Simulation summary

MACE-MPA-0+D3(BJ) (machine-learned potential) predicts that SrCa5O6 (C2/m, #12) has an energy of formation of -3.19 eV/atom. LDA predicts that La2AuCu (Pm, #6) has an energy of formation of -0.44 eV/atom. SevenNet-0 (machine-learned potential) predicts that V3Nb3Pt2 (R32) has an energy of formation of -0.33 eV/atom. mBEEF predicts that In3AlAs2P2 (P3m1, #156) has an energy of formation of -0.38 eV/atom.